Computed values

Q: What does HSE06 give for a substitutional vanadium impurity at the niobium site in rhombohedral NbLiO3 (space group #161)?
A: The distance from the V atom to its nearest neighbour, O (charge 0) is 1.70 Å, the displacement of the V atom from the lattice site (charge 0) is 0.09 Å, the distance from the V atom to its nearest neighbour, O (charge -1) is 1.71 Å, the displacement of the V atom from the lattice site (charge -1) is 0.07 Å, the distance from the V atom to its nearest neighbour, O (charge -2) is 1.94 Å and the displacement of the V atom from the lattice site (charge -2) is 0.09 Å.